Calculated properties

r²SCAN+rVV10 + transition-state theory with a kT/h prefactor run on Si(001)/SiO₂ interface, Si dangling bond (backed by three Si, a model of the Pb1 centre) near the interface, 0.6 Å into the Si from interface 2, total charge 0, reaction: Si-H + H2S → Si-SH + H2 (remark: one path at one site in one model; not checked against measurements) finished: log10 of the zero-point-corrected reverse rate per second (at 125 °C) = -10.1, log10 of the zero-point-corrected reverse rate per second (at 400 °C) = -0.5
rev-vdW-DF2 run on adsorbed AlH(CH₃) on Al-terminated RuAl(100) carrying 5.6 pre-adsorbed Cl per nm², A = 1.07 nm² (remark: the search may have missed a lower arrangement of the layer) finished: shortest bond from adsorbate Al to surface Al = 2.58 Å, shortest bond from adsorbate Al to surface Ru = 2.66 Å, shortest bond from adsorbate H to surface Al = 1.73 Å, Al-C bond length within the adsorbate = 1.97 Å, longest C-H bond length within the adsorbate = 1.11 Å, Al-H bond length within the adsorbate = 1.73 Å
PW6B95-D3(BJ)//ωB97X-D3(BJ) run on gas-phase abstraction from ZrF₄ by SiCl₃ to form ZrF₃ and SiCl₃F (remark: the same calculation in ωB97M-V missed its lab check on transition metals' reaction enthalpies) finished: reaction enthalpy at 298 K = 12.5 kJ/mol
r2SCAN meta-GGA run on La_i in amorphous HfO₂, E_F = E_g/2 above the VBM (remark: not checked against measurements; a learned potential made the glass) finished: most stable charge state = 3 e
LAK on r²SCAN geometries run on amorphous In-Zn oxide (In:Zn = 1:1), O atom (bonded to 2 In and 2 Zn; to 1 In and 3 Zn without the defect; 2.54 Å from the defect) at interstitial H (charge -1; as a hydroxyl; nearest metals Zn at 2.3 Å, In at 2.5 Å, Zn at 2.5 Å, Zn at 2.7 Å and In at 3.0 Å) (remark: such values missed their lab check; a learned potential made the glass; it may ionize in a larger cell; metals trap two of the electrons, and in HSE06 such forms are almost never as stable as charge +1; includes a lasting rearrangement of the glass) finished: quadrupole coupling C_Q of ¹⁷O = 2.09 MHz
PBEsol on r²SCAN geometries run on Os (osmium) (P6₃/mmc), Fe in solid solution (remark: the same calculation in r2SCAN missed its lab check on differences between solutes) finished: equilibrium activation energy of diffusion by vacancies, from its most stable site = 6.39 eV
binary-encounter-Bethe (BEB) theory on G0W0 levels//ωB97X-D3(BJ) run on gaseous PHMe, name: hydrido(methyl)phosphorus (remark: not checked against measurements) finished: total electron-impact ionization cross section at 70 eV = 7.55 Å², total electron-impact ionization cross section at 100 eV = 7.08 Å², total electron-impact ionization cross section at 200 eV = 5.32 Å², total electron-impact ionization cross section at 500 eV = 2.99 Å², total electron-impact ionization cross section at 1000 eV = 1.78 Å²
r²SCAN+rVV10 run on fluorinated MgO(111), with 13.1 F per nm², reaction Mg* + 2 F* + Al(CH3)3(g) → Mg vacancy + MgF(CH3)(g) + AlF(CH3)2(g) at a top Mg atom (originally bonded to 3 O and 3 F), 1.22 nm² cell (remark: this method missed its lab check on which materials etch) finished: overall reaction energy per atom removed = 7.03 eV
r²SCAN + Landauer transport run on W at the Σ13 (431)[-111] symmetric tilt grain boundary in fcc Cu, substituting for Cu, 1.02 solute atoms per nm² (remark: this method missed its lab check on pure metals' clean boundaries; may not be converged) finished: specific resistance added to the clean boundary's = 0.265 fΩ m², specific resistance = 0.407 fΩ m², mean electron reflection probability = 32.0 %, Landauer conductance per area = 0.7868 ×10¹⁵ S/m²
RPBE on rescaled r²SCAN geometries run on MoC (P-6m2), interstitial F, most stable site, F taken from HF with release of H2 (remark: not checked against measurements) finished: solution energy (without zero-point energy) = 5.40 eV, solution energy (with zero-point energy from r2SCAN) = 5.36 eV
RPBE//rev-vdW-DF2 run on CoCp(CO)2 adsorbed on Si-terminated CoSi2(111) precovered with 3.4 (Cp) per nm², A = 1.49 nm² (remark: the same calculation in rev-vdW-DF2 missed its lab check on clean surfaces; the search may have missed a lower arrangement of the layer; it binds differently on the clean surface) finished: change in adsorption energy from the clean surface (positive if weaker) = 0.38 eV
r²SCAN+rVV10 run on (2×1) Si(100) with F on every dimer atom, one each, etch step F(g) → F (on its neighbour Si), with the surface's Si-Si parted (the first reaction of F• near the Si-Si dimer bond of (*O)(*Si)(*SiF)SiF; O inserted in one of its back bonds), cell area 1.18 nm² (remark: its electronic state is in doubt) finished: zero-point correction to the reaction energy (from the separated reactants to the product) = 0.05 eV
HSE06 ΔSCF on r²SCAN geometries run on hexagonal lanthanum oxide, yttrium atom occupying a lanthanum lattice site next to the oxygen self-interstitial, charge -2, on the O site with 4 La at 2.37 to 2.45 Å, atom: Y with 5 O at 2.21 to 2.33 Å, part of the defect (remark: such values missed their lab check, which had only other elements) finished: core-level Y 3d binding-energy shift (relative to Y on La's site at charge 0) = -0.60 eV
CCSD(T)//ωB97X-D3(BJ) run on ligand-exchange pathway from HfH₂F₂ + SiH₄ to HfH₃F + SiH₃F in the gas phase (remark: not checked against measurements; the saddle lies below the separated products; its basis overbinds saddles with such heavy atoms, so the barrier is probably too low) finished: activation enthalpy at 298 K (from separated reactants, singlet path) = 101.4 kJ/mol
PBE0-D3(BJ)/SMD//B3LYP-D4 run on HF-mediated Si–O bond scission in the SiO₂ model cluster Si(OH)F₂-OSiH₃ in water, 2 added explicit waters, c(etchant) = 1 mol/L, along the associative path (remark: this method missed its lab check) finished: Gibbs energy barrier at 25 °C (largest rise from the reactants or any minimum reached first) = 38.8 kJ/mol, log10 of the Eyring rate per bond in s⁻¹ (25 °C, 1 mol/L of etchant) = 6.0
r²SCAN on r²SCAN+rVV10 geometries run on glassy ZnSnO₃, one H2O molecule, energetically preferred site in one glass model, centered 2.42 Å from the nearest atom of the unperturbed network, closest approach H–O at 1.71 Å (remark: not checked against measurements; a learned potential made the glass; for the intact gas, which may also react with the glass; the energy may include a settling of the glass; a lower site may be missing) finished: solution energy (from the free gas, negative if bound) = -0.28 eV
LAK on r²SCAN geometries run on amorphous In-Ga-O with In:Ga = 1:5, O atom (bonded to 2 In and 2 Ga; 2.49 Å from the defect) at an O vacancy (charge 0; the missing O was bonded to 4 Ga; nearest metals Ga at 1.5 Å, Ga at 2.0 Å, Ga at 2.3 Å, Ga at 2.4 Å and Ga at 3.3 Å) (remark: such values missed their lab check; a learned potential made the glass) finished: quadrupole coupling C_Q of ¹⁷O = -3.19 MHz
r²SCAN+rVV10 run on bare Ir(111), surface Ir atom (bonded to 9 Ir, and to Ti of the adsorbate; 0.1 Å above the adsorbate-free surface's top heavy atom; one of 2 alike) beside the adsorbed product of the step Ti(NMe2)3* → Ti(NMe2)2* + NMe2* (earlier: Ti(NMe2)4 dissociates at its bond to NMe2), coverage 0.98 per nm² (remark: the product may have lower forms) finished: shortest bond length Ir-Ir = 2.65 Å, longest bond length Ir-Ir = 2.82 Å, bond length Ir-Ti (to the adsorbate) = 2.54 Å
PBEsol ΔSCF on r²SCAN+rVV10 geometries run on (0001) face of ruthenium with 25% of its hcp hollows filled by oxygen in a 2×2 superstructure, surface Ru atom (bonded to 9 Ru, and to Cl of the adsorbate; 1.2 Å below the adsorbate-free surface's top heavy atom; one of 4 alike) beside reacted WCl6 (split into Cl4W (on O and Ru) and 2 × Cl (on Ru)), adsorbed at an areal density of 0.99/nm² (remark: its lab check passed, but had no case like this; other products may be lower) finished: core-level Ru 3d5/2 binding energy (from the Fermi level, calibrated to one measured line) = 279.63 eV, core-level Ru 3d5/2 binding-energy shift (relative to the substrate's own line) = -0.36 eV
PW6B95-D3(BJ)//ωB97X-D3(BJ) run on the product complex of the gas-phase silylation Mo(CH2CHCH2)Cp(CO)2 + SiH2Cl2 → Mo(SiHCl2)Cp(CO)2 + CH3CHCH2, singlet (remark: not checked against measurements) finished: enthalpy at 298 K relative to the separated reactants = -67.5 kJ/mol
transition-state theory on RPBE//r²SCAN+rVV10 run on α-cristobalite SiO₂(101) surface with 4.9 OCH₃ groups per nm², etch step (*O)3Si(OCH3) + HF(g) + H2O(g) → (*O)3SiF + CH3OH(g) + H2O(g) (HF replacing OCH3, with H2O as the proton's relay), in-plane cell area of 1.63 nm² (remark: r2SCAN+rVV10 missed its lab check on barriers) finished: log10 of the rate constant of crossing the barrier in s⁻¹ (from the adsorbed state, 25 °C) = -10.8, log10 of the rate constant of crossing the barrier in s⁻¹ (from the adsorbed state, 250 °C) = -1.4, log10 of the rate constant of crossing the barrier in s⁻¹ (from the adsorbed state, 600 °C) = 3.5
HSE06 hybrid DFT run on 2H-molybdenum diselenide, calcium atom occupying a molybdenum lattice site finished: distance from the Ca atom to its nearest neighbour, Se (charge 0) = 2.70 Å, displacement of the Ca atom from the lattice site (charge 0) = 0.01 Å, distance from the Ca atom to its nearest neighbour, Se (charge -1) = 2.70 Å, displacement of the Ca atom from the lattice site (charge -1) = 0.01 Å, distance from the Ca atom to its nearest neighbour, Se (charge -2) = 2.70 Å, displacement of the Ca atom from the lattice site (charge -2) = 0.03 Å
r2SCAN meta-GGA run on an N vacancy with added 2 F near the interface of Si3N4 on the polar faces of GaN, 1.4 Å into the GaN from interface 1, the Ga face, (0001), of GaN against Si3N4 (remark: one site in one model; the defect moves or rebonds away from this site; not checked against measurements) finished: binding energy (positive if bound) relative to 2 separate atoms of interstitial F 4.9 Å into the GaN (Fermi level at the VBM of GaN) = 8.22 eV, binding energy (positive if bound) relative to 2 separate atoms of interstitial F 4.9 Å into the GaN (Fermi level at mid-gap of GaN) = 7.68 eV, binding energy (positive if bound) relative to 2 separate atoms of interstitial F 4.9 Å into the GaN (Fermi level at the CBM of GaN) = 5.32 eV
RPBE on r²SCAN geometries run on Ta₄N₅ (I4/m), potassium atom occupying a tantalum lattice site, element-rich limits at μ_i = μ_i(pure element) or where a vacancy formation energy reaches zero, other compounds neglected (remark: not checked against measurements) finished: solution energy (Ta-rich, K from bulk K) = 5.27 eV, solution energy (N-rich, K from bulk K) = 3.51 eV
r²SCAN+rVV10 run on AlN(0001) with H background coverage around the reaction site, reaction GaCl(g) + NH2* → NH(GaHCl)* (insertion in a surface bond) at a surface Al atom, H-covered to 0.75 monolayer, next to an H-covered Al, 1.00 nm² periodic surface cell (remark: not checked against measurements; a lower path may exist; the surface rearranged as it relaxed) finished: activation barrier (from the adsorbed state) = 2.40 eV, transition-state energy (relative to the separated reactants) = 0.09 eV
r²SCAN with half a core hole run on amorphous InGaZnO_x (In/Ga/Zn molar ratio 1/1/4), O atom (neighbours Zn at 1.90 Å (which has 5 O), Zn at 1.90 Å (4 O), Zn at 1.94 Å (4 O)), quenched structure 5, no defects, broadening of 1 eV, energy axis shifted so the ZnO peak matches experiment (remark: not checked against measurements; a learned potential made the glass) finished: peak cross-section of the O K-edge absorption (1st of 2 peaks) = 1.14 Mb, peak cross-section of the O K-edge absorption (2nd of 2 peaks) = 0.57 Mb
DFT (PBEsol) run on BaF₂ (barium fluoride) (Fm3̄m), C1 fluorite lattice, fully relaxed shear along [110] on the (001) plane finished: true shear stress (at 1.4% shear strain) = 0.37 GPa, true shear stress (at 3.5% shear strain) = 0.91 GPa, true shear stress (at 7% shear strain) = 1.79 GPa, true shear stress (at 10.5% shear strain) = 2.62 GPa, true shear stress (at 14% shear strain) = 3.40 GPa, true shear stress (at 17.5% shear strain) = 4.04 GPa
rev-vdW-DF2 on r²SCAN+rVV10 geometries run on glassy In₂O₃, reaction In-O + H2 → In-H + H-O of one molecule with one In-O bond, one representative scissile bond (2.11 Å), attacked In centre bound to 5 O, leaving-group O bound to 4 In at 99°, 117° and 126° to the scissile bond (remark: not checked against measurements; a learned potential made the glass; other bonds change too; the search is unsure in glasses with a metal) finished: energy of the molecule beside the bond before it reacts (relative to the free gas and the empty glass) = 1.37 eV
PBEsol on HSE06 geometries run on a-HfO₂/a-In₃GaZn₂O₈ stack, O vacancy (charge +2; 4.0 Å into the amorphous In3GaZn2O8 from the interface; nearest its centre are O at 0.2 Å, In at 2.1 Å and In at 2.1 Å) in a stack (remark: atoms' shifts narrowly missed their lab check; one small model of the interface; atoms move off their sites; the defect has rebonded away from its first site) finished: initial-state O 1s binding-energy shift caused by the defect (mean over 2 atoms 3.4 Å from the defect's centre) = 0.35 eV, initial-state O 1s binding-energy shift caused by the defect (one atom 3.5 Å from the defect's centre) = 0.98 eV, initial-state O 1s binding-energy shift caused by the defect (one atom 3.7 Å from the defect's centre) = 1.03 eV, initial-state Zn 2p binding-energy shift caused by the defect (one atom 3.8 Å from the defect's centre) = 0.38 eV
r2SCAN meta-GGA run on Hf at the coincidence interface of Ru(0001) with Ti-terminated TiN(111), one solute atom per 1.01 nm², matched at 16:13 surface cells, rotated by 13.9°, TiN strained by 0.3% and 0.3% (remark: not checked against measurements; an idealized interface, with no sites tried inside the TiN; the conductor would break within itself first) finished: free-surface segregation energy from a substitutional site in bulk Ru (negative if bound) (solute on the TiN fracture surface) = 1.79 eV
RPBE on r²SCAN geometries run on In_i in amorphous WSi₂, relaxed from the largest voids, site-averaged (remark: not checked against measurements; a learned potential made the glass) finished: solution energy (against bulk In) = 1.38 eV
DD-PBE0 on HSE06 geometries run on cubic yttrium oxide (Ia3̄), aluminum atom occupying an yttrium lattice site next to an oxygen vacancy, charge +1, spin 1/2, on the Y site with 6 O at a mean 2.28 Å, about C1 symmetry, nucleus: Al with 4 O at 1.83 to 1.88 Å, part of the defect, 3.72 Å from the atom with the most spin (remark: the isotropic part lacks core polarization) finished: isotropic ²⁷Al hyperfine coupling a = -6.03 MHz, axial ²⁷Al hyperfine coupling b (A∥ = a + 2b) = 0.82 MHz